DFT results

With HISS+SOC, we obtain for a (0 1 0)-oriented MgSbSe2I surface in #12 (6.1 Å thin film) an electron affinity of 4.5 eV.